[DFT-r2SCAN] Cu3Au-type TiPt3, substitutional rhenium on the platinum site, site fraction 1/24 (remark: doubtful): substitution energy = 0.82 eV
[DFT-r2SCAN] Mg2Ge2S3Te3 (space group Cm): density of electronic states g(E) within roughly 0.4 eV on either side of the Fermi level = 0.260 states/eV per atom
[DFT-r2SCAN] Sc9Ga3O2 (space group P-3m1), neutral gallium vacancy (site 2 of 2), 28-site supercell: density of electronic states g(E) within roughly 0.4 eV on either side of the Fermi level = 0.910 states/eV per atom
[DFT-r2SCAN] Mg4La4N4SO3 (space group Cm) (remark: doubtful): directional harmonic mean hole mass ⟨1/m_h*⟩⁻¹ = 1.785 m₀
[HSE12] Tl2O6BrCl (space group R3m): theoretical bandgap = 5.83 eV
[DFT-HSE06] La8CuSn2 (space group P-1), (010) surface, 19.3 Å film: vacuum work function = 3.16 eV
[r2SCAN+rVV10] ScNiSi (space group Imma): density of electronic states g(E) within roughly 0.4 eV on either side of the Fermi level = 0.615 states/eV per atom
[TM] Heusler HfNi2Al (space group Fm-3m), (110) surface, 8.5 Å film: vacuum work function = 4.12 eV